According to DFT-HSE06, the Ge_Al-V_Al complex in wurtzite AlN (charge -1, spin 1/2, about Cs symmetry, nucleus: Al with 4 N at 1.87 to 1.93 Å, 1.87 Å from the atom with the most spin, mean of 2 alike) (remark: the isotropic part lacks core polarization) has an isotropic ²⁷Al hyperfine coupling a of -28.5 MHz and an axial ²⁷Al hyperfine coupling b (A∥ = a + 2b) of 0.94 MHz.